r²SCAN+rVV10 predicts that the (0001) surface of BaZn(BO3)F in P-6 has a surface energy of 0.84 J/m². DFT (r2SCAN) gives Lu3Mg2CrS8(01-12) surface in R-3m (remark: may be polar) a surface energy of 0.80 J/m².